DFT results

| crystal | symmetry | theory | result |
|---|---|---|---|
| Rh₂KB₂ | I4/mmm, no. 139 | r²SCAN | phonon-limited resistivity at room temperature along the most conductive direction (r2SCAN) 14.44 μΩ·cm; ratio of the largest to the smallest principal resistivity calculated with r2SCAN 12.79; phonon-limited electrical resistivity at 77 K from the Ziman formula 2.33 μΩ·cm; temperature coefficient of the phonon-limited resistivity at room temperature in r2SCAN 0.42 % per K; τ_Drude (300 K, r2SCAN) 15.2 fs; ħω_p (r²SCAN) 3.93 eV |
| cubic Al₃Ti | - | r²SCAN | phonon-limited resistivity at room temperature along the most conductive direction (r2SCAN) 10.83 μΩ·cm; ratio of the largest to the smallest principal resistivity calculated with r2SCAN 1; phonon-limited electrical resistivity at 77 K from the Ziman formula 0.86 μΩ·cm; temperature coefficient of the phonon-limited resistivity at room temperature in r2SCAN 0.41 % per K; τ_Drude (300 K, r2SCAN) 12.5 fs; ħω_p (r²SCAN) 6.02 eV |
| ZnBeZr | P6₃mc, no. 186 | r²SCAN | phonon-limited resistivity at room temperature along the most conductive direction (r2SCAN) 27.07 μΩ·cm; ratio of the largest to the smallest principal resistivity calculated with r2SCAN 2.35; electrical resistivity due to phonon scattering at 77 K, calculated with Ziman's formula and the r2SCAN functional 4.28 μΩ·cm; phonon-limited temperature coefficient of resistivity α (300 K) 0.39 % per K; τ_Drude (300 K, r2SCAN) 18.4 fs; ħω_p (r²SCAN) 2.82 eV |
| InY₃N | Pm-3m, no. 221 | r²SCAN | phonon-limited resistivity at room temperature along the most conductive direction (r2SCAN) 25.14 μΩ·cm; ratio of the largest to the smallest principal resistivity calculated with r2SCAN 1; electrical resistivity due to phonon scattering at 77 K, calculated with Ziman's formula and the r2SCAN functional 3.23 μΩ·cm; temperature coefficient of the phonon-limited resistivity at room temperature in r2SCAN 0.39 % per K; electron mean free time in the Drude model at room temperature 19.7 fs; ħω_p (r²SCAN) 3.14 eV |